| crystal | space group | method | remark | top optical phonon [cm⁻¹] |
|---|---|---|---|---|
| Zr3SiO | Cmcm | MACE-MPA-0 (machine-learned potential) | without LO-TO splitting | 382 |